formula & system & method & mean length of its O-Mg bonds to the surface (before the kick) [Å] & Bader charge on the kicked O atom before the kick [e] & average Bader charge on the bonded Mg neighbours prior to recoil [e] \\
\hline
clean (100) surface of MgO & recoil ejection of O from the surface, kick 25° from the outward normal at a random open azimuth to the O atom, which has 5 O-Mg bonds to the surface and is outermost, 1.41 nm² cell at 0 K & r²SCAN & 2.10 & -1.67 & 1.67 \\